transition-state theory on r2SCAN+rVV10 (no better than guessing on published processes) predicts that the initial uptake of MoO2Cl2 after the inhibitor (dimethylamino)trimethylsilane (100 Pa; a layer with a one-molecule gap in each cell wherever it stays) on uncovered TiC(100) compared with amorphous HfO₂ having an OH density of 6.7 nm⁻² (under 10 Pa of precursor) (remark: this method missed its lab check on sticking probabilities; first steps on ideal surfaces, not a film's selectivity; one patch of a glass that a learned potential made; this approach missed its lab check on selectivity) has a log10 of the uptake rate on TiC(100) over that on HfO₂ at 250 °C of 0.0.